PdPtGeSi in Pmc21; DFT-LDA; DOS near E$_{F}$ (about ±0.2 eV) 0.254 states/eV per atom
BaCaRh$_{2}$Ge$_{2}$ in P4mm; PBEsol+DMFT; maximum long-time d-shell magnetic moment in the paramagnetic phase 0.000 μ_B; maximum equal-time d-shell moment 1.159 μ_B; mass enhancement m*/m 1.027